Calculated properties

When rhombohedral GeInTe<sub>2</sub> (10-11) (R-3m, no. 166) is calculated with r2SCAN+rVV10, the vacuum work function is 4.35 eV.